{"formula": "orthorhombic CaCu2O3", "sg": "#59", "case": "Zr_Ca defect, 1 in 8", "xc": "PBEsol", "substitution energy [eV]": -1.9}
{"formula": "monoclinic NaCuMnSe2", "sg": "#8", "case": "neutral Se_Cu defect, 30-atom cell", "xc": "PBEsol", "average displacement of first-nearest-neighbor atoms away from the defect site [angstrom]": 0.095, "maximum host-atom displacement [angstrom]": 0.497}
{"formula": "hexagonal La6InSn2 (10-10) surface", "sg": "#189", "case": "15.0 Å film", "xc": "PBEsol", "surface formation energy [J m⁻²]": 1.0}
{"formula": "tetragonal Zr4TiC5 (110) surface", "sg": "#139", "case": "6.9 Å film", "xc": "HISS", "calculated electronic band gap [eV]": 0.0}